Calculated properties

According to r2SCAN, hexagonal Laves phase TaCr₂ has a DOS within ~0.4 eV of EF of 0.843 states/eV per atom.
According to PBEsol, Co4B3 (space group C2/c) (at 10 GPa) has an atomic volume of 7.8 Å³/atom.